Computed values

Crystal, Space group, Functional, Remark, Formation energy referenced to the P4mm phases of La₂Co₂GeSi and Sc₂Co₂GeSi [meV atom⁻¹]
LaScCo2GeSi, Imm2, DFT-HSE06, doubtful: the cell and its end members may not have kept one structure, 143.8